Simulation summary

When N on O's site near the interface of amorphous Al2O3 on amorphous InGaZn4O7 (1.0 Å into the amorphous InGaZn4O7 from interface 1, at a site bonded to 1 Al + 2 Ga + 1 Zn) is calculated with r²SCAN (remark: one site in one model; shallow levels aren't counted; includes a wider rearrangement of the stack), the equilibrium charge state for E_F = E_VBM of a-InGaZn₄O₇ is 3 e and the q(E_F = E_CBM), a-InGaZn₄O₇ is -1 e.